Compound & Symmetry & Method & Remark & Magnetic moment [μB/atom] \\
\hline
Ta2HgC & P-3m1 & DFT-PBEsol & - & 0.00 \\
Al4BeMg3Si4C9 & #63 & DFT-r2SCAN & - & 0.00 \\
HfTiW2C4 & P-3m1 & DFT-r2SCAN & - & 0.00 \\
LiNd3CuTiS4O28Te4 & #1 & r2SCAN+U & 4f moments left out; the magnetic order is undecided & 0.02 \\
Ca7GeNb8F48 & #160 & DFT-r2SCAN & the magnetic order is undecided & 0.12 \\
HgGa2F6 & Fd-3m & r2SCAN+rVV10 & - & 0.00 \\
Pb7HTe7 & #1 & r2SCAN+rVV10 & - & 0.00 \\
CoGeTeO6 & #35 & r2SCAN+U & - & 0.00 \\
Co5Fe4 & #139 & DFT-r2SCAN & - & 2.30 \\
HfZnCs2S4 & #15 & r2SCAN+rVV10 & - & 0.00 \\
GaCl2F & #2 & r2SCAN+rVV10 & - & 0.00 \\
Al6Mg4O12Te & #217 & HSEsol & - & 0.00 \\
BiY2Sb & #166 & DFT-r2SCAN & - & 0.00 \\
ZrGeO4 & #88 & DFT-HSE06 & - & 0.00 \\
GaNiS2Cl & #9 & r2SCAN+rVV10 & - & 0.00 \\
Rh4ScSi2 & #136 & DFT-PBEsol & - & 0.00 \\